Computed values

ScRu4Sn3 in I4/mmm, tetragonal by SOGGA → density of states within about 0.2 eV of the Fermi level 0.211 states/eV per atom
Nb8Ni(100) surface in I4/mmm, tetragonal, slab thickness = 14.3 Å by HISS → density of states within about 0.2 eV of the Fermi level 0.770 states/eV per atom
Sc2PtPd, (110) film, about 9 Å thick by DFT-HSE06 (remark: doubtful) → density of states within about 0.2 eV of the Fermi level 0.451 states/eV per atom
SrAuP in P-6m2, hexagonal by DFT-r2SCAN → density of states within about 0.2 eV of the Fermi level 0.232 states/eV per atom, mean Fermi velocity 3.971 10⁵ m/s
Sc3Pd2Cu(10-10) surface in P-3m1, trigonal, slab thickness = 4.0 Å by DFT-PBEsol → density of states within about 0.2 eV of the Fermi level 0.984 states/eV per atom
Co2Ni8Zn(001) surface in C2/m, monoclinic, slab thickness = 10.6 Å by DFT-PBEsol → density of states within about 0.2 eV of the Fermi level 1.202 states/eV per atom, spin polarisation near the Fermi level -65.82 %, largest spin moment on one atom 1.962 μB
La2Pd6B(0001) surface in P-3m1, trigonal, slab thickness = 5.3 Å by GAM → density of states within about 0.2 eV of the Fermi level 0.453 states/eV per atom
Nb2Mo3Si10(010) surface in Fmmm, orthorhombic, slab thickness = 8.0 Å by TM → density of states within about 0.2 eV of the Fermi level 0.478 states/eV per atom
Co3Zn in R-3m, (11-20) surface, 5.0 Å film by DFT-HSE06 → density of states within about 0.2 eV of the Fermi level 0.208 states/eV per atom, spin polarisation near the Fermi level 32.78 %, largest spin moment on one atom 2.229 μB
Li2HgHF6 in C2/m, (100) surface, 8.4 Å film by DFT-PBEsol → density of states within about 0.2 eV of the Fermi level 0.366 states/eV per atom
BaCaFeN2 in C2/m, monoclinic by PBEsol+SOC (remark: not the ground state) → density of states within about 0.2 eV of the Fermi level 0.320 states/eV per atom, largest spin moment on one atom 1.607 μB, largest orbital moment on one atom, in size 0.044 μB
Y2PdAg(110) surface in P4/mmm, tetragonal, slab thickness = 5.0 Å by HISS → density of states within about 0.2 eV of the Fermi level 0.759 states/eV per atom
TiPSe(100) surface in Immm, orthorhombic, slab thickness = 10.0 Å by r2SCAN+SOC → density of states within about 0.2 eV of the Fermi level 0.320 states/eV per atom
Zr2PdAl3(10-10) surface in P63/mmc, hexagonal, slab thickness = 9.2 Å by DFT-r2SCAN → density of states within about 0.2 eV of the Fermi level 0.899 states/eV per atom
PtAl4Si in R-3m, rhombohedral by DFT-HSE06 → density of states within about 0.2 eV of the Fermi level 0.256 states/eV per atom
AgCuAl3(110) surface in I4mm, tetragonal, slab thickness = 7.9 Å by DFT-r2SCAN → density of states within about 0.2 eV of the Fermi level 0.416 states/eV per atom